Computed values

Q: What does r2SCAN on r2SCAN+rVV10 geometries give for a surface O atom (bonded to Si, and to B of the adsorbate; 0.3 Å below the adsorbate-free surface's top heavy atom) beside the adsorbed product of the step B-O-H* + Hf(NMe2)4 → B-O-Hf(NMe2)3* + HNMe2 (earlier: BCl3 binds at O-H and loses Cl as HCl, then H2O replaces the grafted group's Cl with OH, releasing HCl (twice)) on α-cristobalite SiO2(101) with 4.9 single silanols per nm² (coverage 0.61 per nm²) (remark: the product may have lower forms)?
A: The ground-state Bader charge of O is -1.61 e and the QTAIM charge of O in the presence of the core hole, including the hole's charge is -0.90 e.